First-principles data

When Mo₄ZnMg₃O₁₆ in C2 is calculated with B3PW91 (remark: doubtful: it includes the strain energy of another functional's geometry), the energy of mixing from ZnMoO4 and MgMoO4 in the P2/c structure is -0.224 meV/atom.